DFT results

| Formula | Theory | Segregation energy per defect [eV] |
|---|---|---|
| Rh Σ3(111) GB + Cl (interstitial, site 1) | LDA (VASP, on a learned potential's structure, mesh ang: 32) | -2.03 |